[PBE] SrPbTi2O6 (I4mm), Ga at the Pb position, site fraction 1/4: net spin moment of the cell = 0.999 μB
[PBEsol] La2TaNbO8 (C2), Sr at the La position (site 1 of 2), site fraction 1/4 (remark: doubtful): net spin moment of the cell = 0.472 μB, largest spin moment on one atom = 0.039 μB